First-principles data

At the HSE12s level, Ca6Mg3Cu10Au2Ga9 [C222] (close pair) shows an average DOS within approximately ±0.4 eV of the Fermi level of 0.379 states/eV per atom. According to DFT (PBEsol), a neutral La-on-Zr antisite in LaZr2CrN4 [P21/m] (32-atom cell) has an average DOS within approximately ±0.4 eV of the Fermi level of 0.486 states/eV per atom, a near-EF spin polarization of -0.04 % and a total spin magnetic moment of the cell of 0.525 Bohr magnetons. At the r²SCAN+SOC level, N substituting for C in LaCo3CuC [P6/mmm] (1 in 6) shows an average DOS within approximately ±0.4 eV of the Fermi level of 0.691 states/eV per atom. According to DFT (r2SCAN), a neutral Sn-site vacancy (5-fold site) in Ba2SrPd4Sn3 [P-4m2, no. 115] (periodic cell with 30 atoms) has an average DOS within approximately ±0.4 eV of the Fermi level of 0.560 states/eV per atom.